DFT results

In2GaP3 in I-4m2 / SevenNet-0 (machine-learned potential) / formation energy -0.27 eV per atom
YInN2 in P4/mmm / DFT-LDA (remark: doubtful: it includes the strain energy of another functional's geometry) / formation energy -1.05 eV per atom
tritin tetranitride in P31c / PBEsol+D3 (remark: doubtful: it includes the strain energy of another functional's geometry) / formation energy 0.10 eV per atom
HfSnO4 in Cmmm / DFT (PBEsol) / formation energy -2.63 eV per atom
AuCu2AsS4 in P-42m / DFT-LDA (remark: doubtful: it includes the strain energy of another functional's geometry) / formation energy -0.15 eV per atom
CsPbBrCl2 in P4/mmm / r2SCAN+D3(BJ) (remark: doubtful: it includes the strain energy of another functional's geometry) / formation energy -1.74 eV per atom
NbSb3O10 in Cm / DFT (PBE) (remark: doubtful: it includes the strain energy of another functional's geometry) / formation energy -1.56 eV per atom
Sc4COCl4 in P2/m / SevenNet-l3i5 (machine-learned potential) (remark: doubtful: it includes the strain energy of another functional's geometry) / formation energy -1.99 eV per atom